Computed values

DFT-HSE06 run on Rb4NiO4 (C2/m), (010) surface, 6.3 Å film (remark: doubtful: this k-mesh is coarse for a metal) finished: electron affinity = 0.5 eV
DFT-r2SCAN run on InGa3N3As (Cm), (010) surface, 7.0 Å film finished: electron affinity = 4.4 eV
HSE12s run on monoclinic Ag₂Cu₃F₈ (C2/m, No. 12), (110) face, 10.2-Å-thick slab finished: electron affinity = 4.0 eV
r2SCAN+rVV10 run on orthorhombic Al₃CoCu₂Hf₂Zr (Amm2, No. 38), (110) face, 3.7-Å-thick slab finished: electron affinity = 4.0 eV
DFT-PBEsol run on hexagonal AsPdY (P6₃mc, No. 186), (112̄0) face, 8.6-Å-thick slab finished: electron affinity = 3.7 eV
DFT-HSE06 run on trigonal BiCaI₆K (P312, No. 149), (112̄0) face, 15.8-Å-thick slab finished: electron affinity = 3.9 eV
DFT (LDA) run on monoclinic PtS₁₀Sn₄ (C2/m, No. 12), ultrathin sheet, N = 2 layers finished: electron affinity = 5.1 eV
rev-vdW-DF2 run on monoclinic Pd₂S₃Se (P2₁, No. 4), (100) face, 17.3-Å-thick slab finished: electron affinity = 4.8 eV
r2SCAN+rVV10 run on tetragonal Cd₂Hg₂Se₅Zn (I4̄m2, No. 119), (100) face, 4.2-Å-thick slab finished: electron affinity = 4.0 eV
DFT-HSE06 run on GeS, neutral S vacancy defect in a sheet, 32 atoms/cell (remark: doubtful) finished: electron affinity = 4.4 eV
DFT-PBEsol run on monoclinic Cl₆K₂S (C2/m, No. 12), (110) face, 11.1-Å-thick slab finished: electron affinity = 4.2 eV
MS1 run on orthorhombic CdHg₂S₃ (Cmc2₁, No. 36), (100) face, 12.4-Å-thick slab finished: electron affinity = 3.9 eV